First-principles data

monoclinic CuGa₂InO₄ in C2/m, neutral gallium antisite on the copper site, 32 atoms per supercell by r2SCAN+SOC -> D(E) averaged from about 0.4 eV below to about 0.4 eV above EF 0.143 states/eV per atom
tetragonal InIr₂Ti(110) slab in P4/mmm, 8.4 Å thick film by r²SCAN -> surface formation energy 1.94 J m-2
La2ZnCd2Ga2 in Cm by PBEsol -> polycrystalline transverse sound velocity 2.063 km s⁻¹, ΘD (elastic) 241.9 K
tetragonal ordered BeSn₀.₅Ge₀.₅P₂(100) slab in I4̄, 7.9 Å thick film by r²SCAN (remark: doubtful: the cells may differ in a second way, such as a distortion that only some of them made, so their differences needn't come from the stated change) -> surface formation energy 1.16 J m-2
stannite Cu₂GeMnSe₄, silver dopant on a copper site, 1 of 8 replaced by MACE-MPA-0 (machine-learned potential) -> substitutional energy 0.28 eV
tetragonal CrHf₂N₃(001) slab in I4/mmm, 13.1 Å thick film by HSEsol (remark: doubtful: this k-mesh is coarse for a metal) -> work function φ 1.87 eV
orthorhombic CaPb₂ in Pnma by HISS -> average volume per atom 31.6 Å3/atom
Mg2Y3Au3Zn in Cm by PBEsol (remark: doubtful: it relaxed to a cell whose proportions differ from the given one's by over 8%) -> D(E) averaged from about 0.4 eV below to about 0.4 eV above EF 0.715 states/eV per atom
orthorhombic AgCoF₄ in Cmmm by PBEsol+U (remark: not the ground state) -> lowest Γ-point phonon frequency excluding acoustic modes (imaginary reported as negative) 17.01 cm⁻¹
orthorhombic lithium metasilicate in Cmc2₁, boron dopant on a silicon site, 1 of 6 replaced by PBEsol -> substitutional energy 3.53 eV
rhombohedral ordered Cd₀.₆Zn₀.₄Se₀.₄Te₀.₆ in R3m by PBEsol -> bulk modulus B 49 GPa
cubic AsCuZn in F4̄3m by MS-PBEl (remark: doubtful: it includes the strain energy of another functional's geometry) -> enthalpy of formation -0.05 eV atom⁻¹
orthorhombic HfPd₆Zn₅ in Cmmm by r2SCAN+SOC -> D(E) averaged from about 0.4 eV below to about 0.4 eV above EF 0.315 states/eV per atom
hexagonal Al₂Pt₃(101̄1) slab in P6₃/mmc, 8.8 Å thick film by r²SCAN -> work function φ 4.84 eV
hexagonal lithium peroxide in P6₃/mmc, beryllium dopant on a lithium site (site 2 of 2), 1 of 16 replaced by GAM -> substitutional energy -0.49 eV
trigonal Pd₃Se₂Te₈Ti₂ in P3m1, zirconium dopant on a titanium site (next to 3 Se and 3 Te), 1 of 6 replaced by r2SCAN+D3(BJ) -> unit cell dimension a 3.909 angstrom, lattice parameter c 28.64 angstrom, ⟨d⟩ from the doped site to its 6 NNs 2.808 angstrom, ΔV/V (per-atom volumes) 0.900 %
monoclinic ordered Bi₂Te₂Se₀.₅S₀.₅ in P2/m by r2SCAN+D3(BJ) -> ρ 7.470 g cm⁻³, average nearest-neighbor distance ⟨dNN⟩ 3.032 angstrom, unit cell dimension a 7.411 angstrom, length of lattice vector b 4.277 angstrom, lattice parameter c 10.51 angstrom, conventional-cell β 103.6 °
monoclinic Ni₅Pt₂(100) slab in C2/m, 7.9 Å thick film by r²SCAN -> theoretical bandgap energy 0.00 eV
orthorhombic LiRb₂S₄V(010) slab in Fddd, 16.3 Å thick film by r²SCAN -> surface formation energy 0.25 J m-2
CoPt3 in Pmmm, (110) surface, 4.4 Å film by HSE06 (remark: doubtful) -> D(E) averaged from about 0.2 eV below to about 0.2 eV above EF 0.493 states/eV per atom, spin polarisation near the Fermi level 1.74 %
trigonal C₂Ga₂TaV₃ in P3m1, iron dopant on a vanadium site (site 1 of 3), 8.33% Fe doping by r²SCAN (remark: doubtful) -> net spin magnetic moment per cell 1.336 μ_B
tetragonal Ge₂SrZn₂(100) slab in P4/nmm, 6.5 Å thick film by HSE06 (remark: doubtful: it includes the strain energy of another functional's geometry) -> surface formation energy 0.79 J m-2
antimony selenide, sulfur dopant on a selenium site (site 1 of 2) in a sheet, 1 of 18 replaced by LDA (remark: doubtful: the result may have an error that comes from the set-up or the analysis) -> CBM depth below vacuum 4.07 eV
monoclinic AsPd₂Se(001) slab in P2₁/c, 11.4 Å thick film by AM05 -> D(E) averaged from about 0.2 eV below to about 0.2 eV above EF 0.476 states/eV per atom